Computed values

| formula | theory | threshold energy for hole-initiated impact ionization [eV] |
|---|---|---|
| 30 µm thick 3C-GaN layer doped at 2 × 10¹⁵ cm⁻³ | Golden-rule ionisation rates on PBE orbitals with energies corrected to HSE06 | 4.15 |